DFT results

Y3Sc2GaN6 in P3m1; PBEsol; elastic modulus C33 368.0 GPa; elastic modulus C44 98.89 GPa; ν_H 0.276; aggregate compressional wave velocity V_P 7.472 km/s; transverse wave speed c_T in a polycrystalline solid 4.154 km/s; θ_D from the mean sound velocity 594.9 K
tetragonal C1 Ge13 in I-4m2, #119; PBEsol; elastic modulus C33 121.0 GPa; elastic modulus C44 59.20 GPa; ν_H 0.238; Vickers hardness H_V from an empirical formula 7.130 GPa; aggregate compressional wave velocity V_P 5.053 km/s; transverse wave speed c_T in a polycrystalline solid 2.962 km/s
Cu3Sc3SeS5 in P31m; r²SCAN; elastic modulus C33 80.52 GPa; elastic modulus C44 1.64 GPa; ν_H 0.448
rhombohedral Cr2 Ti3 in R-3m, #166; PBEsol; elastic modulus C33 261.9 GPa; elastic modulus C44 67.77 GPa; ν_H 0.321; aggregate compressional wave velocity V_P 6.507 km/s; transverse wave speed c_T in a polycrystalline solid 3.338 km/s; θ_D from the mean sound velocity 460.5 K